{"compound": "Cr₇Mo₆", "space_group": "R3̄m", "method": "DFT-r2SCAN", "nearest-neighbour Cr–Cr distance [Å]": 2.39, "nearest-neighbour Mo–Mo distance [Å]": 2.47, "dNN(Mo–Cr) [Å]": 2.67}
{"compound": "MoFe2Pt9", "space_group": "P4/mmm", "method": "DFT-r2SCAN", "dNN(Fe–Pt) [Å]": 2.71, "dNN(Mo–Pt) [Å]": 2.76, "nearest-neighbour Pt–Pt distance [Å]": 2.76}